Computed values

Formula	Case	Functional	Remark	Result
reaction Ru(EtCp)(dmpd)* → Ru(CH3C(CH)CHC(CH2)CH3)(EtCp)* + H* on Ru(0001) precovered with 7.5 CO per nm²	1.59 nm² cell, dmpd: 2,4-dimethylpentadienyl	RPBE//rev-vdW-DF2	the reactant is unbound in this method, so this means little	barrier height from the adsorbed reactant to the transition state 0.65 eV
the reaction RuCl4* → RuCl3* + Cl* on Al-terminated RuAl(100) precovered with 14.9 Al per nm²	1.07 nm² cell	rev-vdW-DF2	this method missed its lab check on clean surfaces' barriers; an adsorbed state may be short-lived; the saddle has no imaginary mode on a rigid slab; the layer is metastable; the saddle is mainly another motion than the bond's breaking	barrier height from the adsorbed reactant to the transition state 0.10 eV
reaction AlH3(N(CH3)3)* → AlH2(N(CH3)3)* + H* on Al-terminated θ-CuAl2(001) precovered with 1.1 iPr-amd per nm²	1.83 nm² cell, iPr-amd: N,N'-diisopropylacetamidinate	optB88-vdW//rev-vdW-DF2	the same calculation in rev-vdW-DF2 missed its lab check on clean surfaces' barriers; the saddle is mainly another motion than the bond's breaking	barrier height from the adsorbed reactant to the transition state 0.65 eV; transition-state energy relative to the gas-phase reactant -0.81 eV
dissociation of adsorbed HCHO into adsorbed HCO and H on the Rh(111) surface precovered with 1.9 MeCp ligands per nm²	lateral cell area: 1.57 nm²	rev-vdW-DF2	this method missed its lab check on clean surfaces' barriers	barrier height from the adsorbed reactant to the transition state 0.06 eV; E_TS − E(separately adsorbed products) 0.63 eV
cyclo[C(CH2CH3)CH2CH2CH2CH]* → cyclo[C(CH2CH3)CH2CH2CHCH]* + H* on Ir(100)	-	RPBE//rev-vdW-DF2	-	barrier height from the adsorbed reactant to the transition state 0.53 eV; transition-state energy relative to the gas-phase reactant 0.39 eV
the reaction CH3CH2I* → C2H5* + I* on Mo(110) precovered with 1.7 PhEt per nm²	1.75 nm² cell, PhEt: ethylbenzene	rev-vdW-DF2	this method missed its lab check on clean surfaces' barriers; a structure isn't fully relaxed; the search may have missed a lower arrangement of the layer	barrier height from the adsorbed reactant to the transition state 0.30 eV; E_TS − E(separately adsorbed products) 2.35 eV
bond-breaking step that turns adsorbed CoF2 into adsorbed CoF plus fluorine adatom on Co/Si-terminated CoSi2(110)	-	r2SCAN+rVV10//rev-vdW-DF2	the same calculation in rev-vdW-DF2 missed its lab check	barrier height from the adsorbed reactant to the transition state 0.44 eV
reaction AlCpCl2* → AlCpCl* + Cl* on Al-terminated NiAl(100)	-	RPBE//rev-vdW-DF2	an adsorbate's ring lies on the surface, and has nearly left its metal	barrier height from the adsorbed reactant to the transition state 0.34 eV
dissociation of adsorbed CHCCHCHCHC into adsorbed CHCHCHC and CHC on Ni/Si-terminated NiSi(010) (lattice parameters b < a < c)	-	rev-vdW-DF2	this method missed its lab check; the surface itself rearranges; a much lower path may exist	barrier height from the adsorbed reactant to the transition state 2.12 eV